Calculated properties

* WRu4 in I4/m: PBEsol+DMFT highest long-lived on-site d-electron moment in the paramagnetic (PM) phase 0.117 Bohr magnetons, maximum instantaneous local moment of a d shell 1.566 Bohr magnetons, quasiparticle mass enhancement factor m*/m_b 1.172
* Mn2N in Pbcn, spins ferromagnetic: optPBE-vdW ΔH_f -0.36 eV per atom
* tetragonal La2FeIr4Sn3 intermetallic in P-4m2: PBEsol magnetic moment 0.27 μB/atom
* tetragonal CBrN in P4/nmm: HSE06+D3 computed VBM–CBM gap 6.55 eV
* monoclinic CrFePt2 intermetallic in C2/m: r2SCAN magnetic moment 1.50 μB/atom
* orthorhombic barium zinc silicide (BaZn2Si) in Cmcm: HSEsol computed VBM–CBM gap 0.00 eV
* monoclinic ScSbSe3 in P2_1/m, +1.6% equibiaxial strain in (001), other strain components zero: HSE06+D3 CBM effective mass 0.58 m_e
* Hf3VRh4 in I4/mmm: r2SCAN (remark: doubtful) ΔH_f -0.76 eV per atom
* Au2CuSn4 in R-3m: r2SCAN ΔH_f -0.05 eV per atom
* orthorhombic ZrNiRh2 intermetallic in Pmmm: revTPSS near-Fermi-level density of states (DOS, window half-width ≈ 0.4 eV) 0.948 states/eV per atom
* tetragonal hafnium tungsten nitride (HfW2N) in P4/nmm: PBEsol near-Fermi-level density of states (DOS, window half-width ≈ 0.2 eV) 0.503 states/eV per atom, G_VRH 147.3 GPa, aggregate Young's modulus Y (VRH) 378.6 GPa, C11 479.9 GPa, C12 193.7 GPa, C13 194.5 GPa
* trigonal Ni2Pd4Cu3Sn3 intermetallic in P3m1: r2SCAN cell parameter a 4.369 angstrom, unit-cell parameter c 10.73 angstrom, crystal density 10.21 g cm⁻³, average nearest-neighbor distance 2.584 angstrom
* Ga4SSe5 in C2/m, on the lattice of In4SSe5: r2SCAN average nearest-neighbor distance 2.454 angstrom, mean distance between the gallium site and the 6 closest atoms 2.714 angstrom
* rhombohedral B7As3Sb4 in R3: PBEsol ΔH_f 0.23 eV per atom
* orthorhombic ordered MgSe0.125Te0.875 in Pmm2: PBEsol hole effective mass (harmonic mean over directions) 0.419 m_e, G_VRH 11.97 GPa, aggregate Young's modulus Y (VRH) 32.44 GPa, polycrystalline Poisson's ratio ν (Hill average) 0.355, speed of sound (longitudinal, polycrystalline) 3.773 km s⁻¹
* PdAg2S in Cmcm: MACE-MPA-0 (machine-learned potential) volume 17.8 Å³/atom